Simulation summary

According to DFT (PBEsol), polar orthorhombic Hf0.5Zr0.5O2 (space group Pca2₁) (ε = 0% (biaxial), (101) film, Hf16Zr16O64 SQS supercell, uniform P reversal, spacer and polar layers trading places) (remark: not checked against measurements; another path to the same state is lower) has an activation barrier for ferroelectric switching of 71.7 meV per formula unit.
At the HSE06 on r2SCAN+rVV10 geometries level, Pca2₁ Hf0.5Zr0.5O2 with 6.25% Tb on cation sites, compensated by vacancies on 1.56% of O sites (stress-free, single Hf15Zr15Tb2O63 special quasirandom structure, collective polarization reversal through the Pbcm intermediate with oxygen crossing the cation planes) (remark: not checked against measurements) shows an activation barrier for ferroelectric switching of 173.3 meV per formula unit.